Calculated properties

## ThGeO4 in I4_1/amd
DFT-r2SCAN results
E_f: -3.02 eV atom⁻¹

## MgIn10Se10S6 in Cm
DFT-r2SCAN results
r2SCAN electronic dielectric constant: 7.67

## Ag3F4 in R-3m
r2SCAN+rVV10 results
E_f: -1.22 eV atom⁻¹

## HgZn6Ge7F42 in R-3
DFT-HSE06 results
computed Eg: 6.12 eV

## NiIrAs2Se2 in P2_1, (001) surface plane, slab: large
RPBE results
E_ads(H) from RPBE: -0.15 eV
E_ads(S) from RPBE: 0.27 eV
hydrogen adsorption energy minus sulfur adsorption energy calculated with the RPBE functional: -0.43 eV

## Be2Si2AsP3 in C2, substitutional lithium on the beryllium site (LiBe)
the study of a defect (r2SCAN, against HSE06's band edges) results
mid-gap defect formation energy in the most favourable chemical-potential limit: 1.21 eV

## Hf4Ir2Pd2Sn2SbAs in R3m
DFT-r2SCAN results
rigidity modulus: 67 GPa
elastic modulus (E): 175 GPa

## HfHgB in P-3m1
DFT-r2SCAN results
computed Eg: 0.00 eV

## Sr3Lu2Si3O12 in Ia-3d
DFT-HSE06 results
net spin moment: 0.00 μB per atom

## Cs2Rb2Ge2Ta2Si2O15 in C2
DFT-r2SCAN results
E_f: -2.55 eV atom⁻¹

## Na3CrO4 in P-42m, (101) surface plane
DFT-r2SCAN results
IP: 2.39 eV

## CuInSiS4 in I-4
GLLB-SC results
computed Eg,dir − Eg (GLLB-SC): 0.00 eV